Calculated properties

| crystal | space group | method | result |
|---|---|---|---|
| rhombohedral Ga7Al7O13F | R3, #146 | r2SCAN | average DOS within approximately ±0.4 eV of the Fermi level 0.096 states/eV per atom |
| monoclinic V9Mo | C2/m, #12 | MACE-MPA-0 (machine-learned potential) | ΔEf 0.0 eV/atom |